Computed values

Nb11Ta (Cmmm) was studied in HSE12s, where its calculated energy gap equals 0.00 eV.
Within hybrid DFT (HSE06), tetragonal Hf4 N2 O5 (I4cm) is found to have a calculated energy gap of 4.09 eV.
rhombohedral Cd1 Cl6 K2 Sn1 (R3) was studied in DFT-PBEsol, where its calculated energy gap equals 2.12 eV.
In experiments on RhTi (phase not stated), the band gap is 0 eV (a metal, no gap). CsCl-type RhTi was studied in WC, where its calculated energy gap equals 0.00 eV.